First-principles data

| crystal | case | method | remark | binding energy E_b of the fluorine 1s level with respect to the vacuum level of the surface without adsorbates (calibrated to one measured line) [eV] |
|---|---|---|---|---|
| fluorinated monoclinic HfO2(-111), with 18.3 F per nm² | surface F atom (bonded to Hf; 0.4 Å below the adsorbate-free surface's top heavy atom) beside intact adsorbed AlMe2Cl, coverage 0.76 per nm² | HSE06 ΔSCF on r2SCAN+rVV10 geometries | its lab check passed, but had no case like this; the surface is metastable, as it has a lower form; a bond of the surface opens | 691.12 |